DFT results

We ran r2SCAN on Ti₂FePdCu₂Al₂ (space group P4̄m2) and found that its Al quadrupolar coupling constant CQ (absolute value) is 1.51 MHz and its highest Al NQR frequency is 0.443 MHz.
When Ca₂Ni₂In (space group C2/c) is calculated with r2SCAN, the Ni quadrupolar coupling constant CQ (absolute value) is 2.85 MHz, the highest Ni NQR frequency is 1.46 MHz, the electric field gradient Vzz at In is -6.95 ×10²¹ V/m², the indium electric field gradient (EFG) asymmetry parameter is 0.20, the In quadrupolar coupling constant CQ (absolute value) is 130 MHz and the highest In NQR frequency is 21.5 MHz.
When SrPdPtIn₅ (space group Imm2) is calculated with r2SCAN, the Pd quadrupolar coupling constant CQ (absolute value) is 26.1 MHz and the highest Pd NQR frequency is 7.50 MHz.
We ran r²SCAN+rVV10 on Al(NO₃)(SeO₄)·7H₂O (space group P1̄) and found that its Al quadrupolar coupling constant CQ (absolute value) is 1.30 MHz, its highest Al NQR frequency is 0.357 MHz, its electric field gradient Vzz at Se is 0.52 ×10²¹ V/m² and its selenium electric field gradient (EFG) asymmetry parameter is 0.49.
When LaFeNiAs2 (space group I-4m2) is calculated with r2SCAN, the As quadrupolar coupling constant CQ (absolute value) is 44.3 MHz and the highest As NQR frequency is 22.5 MHz.
When Sr2BiScO6 (space group R-3) is calculated with r2SCAN, the Bi quadrupolar coupling constant CQ (absolute value) is 24.4 MHz, the highest Bi NQR frequency is 4.06 MHz, the electric field gradient Vzz at Sc is 0.90 ×10²¹ V/m², the scandium electric field gradient (EFG) asymmetry parameter is 0.00, the Sc quadrupolar coupling constant CQ (absolute value) is 4.76 MHz and the highest Sc NQR frequency is 1.02 MHz.
When Li₂(OH)Cl (space group Pnma) is calculated with r2SCAN, the O quadrupolar coupling constant CQ (absolute value) is 7.71 MHz, the highest O NQR frequency is 2.31 MHz, the electric field gradient Vzz at H is 4.32 ×10²¹ V/m², the hydrogen electric field gradient (EFG) asymmetry parameter is 0.00, the H quadrupolar coupling constant CQ (absolute value) is 0.298 MHz and the highest H NQR frequency is 0.224 MHz.
When Cs₃LaSb₂O₆ (space group P3̄m1) is calculated with r2SCAN, the Sb quadrupolar coupling constant CQ (absolute value) is 383 MHz, the highest Sb NQR frequency is 115 MHz, the electric field gradient Vzz at O is 7.78 ×10²¹ V/m², the oxygen electric field gradient (EFG) asymmetry parameter is 0.05, the O quadrupolar coupling constant CQ (absolute value) is 4.82 MHz and the highest O NQR frequency is 1.44 MHz.
When Ca₆MgIn (space group I4/mmm) is calculated with r2SCAN, the In quadrupolar coupling constant CQ (absolute value) is 48.9 MHz and the highest In NQR frequency is 8.16 MHz.
We ran r2SCAN on Ta₂CrRu₅B₂ (space group P4/mbm) and found that its Cr quadrupolar coupling constant CQ (absolute value) is 6.13 MHz, its highest Cr NQR frequency is 3.07 MHz, its electric field gradient Vzz at B is -0.17 ×10²¹ V/m², its boron electric field gradient (EFG) asymmetry parameter is 0.95, its B quadrupolar coupling constant CQ (absolute value) is 0.172 MHz and its highest B NQR frequency is 0.098 MHz.
We ran r2SCAN on Ta₃NbS₆ (space group P6₃22) and found that its S quadrupolar coupling constant CQ (absolute value) is 3.53 MHz and its highest S NQR frequency is 1.78 MHz.
When Zn(NO₃)₂·2H₂O (space group P2₁/c) is calculated with r²SCAN+rVV10, the N quadrupolar coupling constant CQ (absolute value) is 0.465 MHz and the highest N NQR frequency is 0.411 MHz.